formula & functional & remark & ΔG$_{ads}$ (harmonic approximation, 200 °C, 10 Pa) [eV] & ΔG$_{ads}$ (harmonic approximation, 300 °C, 10 Pa) [eV] & ΔG$_{ads}$ (harmonic approximation, 400 °C, 10 Pa) [eV] \\
\hline
CH2CO adsorbed on Rh(100) & RPBE//rev-vdW-DF2 & the same calculation in rev-vdW-DF2 missed its lab check on binding energies & 0.16 & 0.44 & 0.72 \\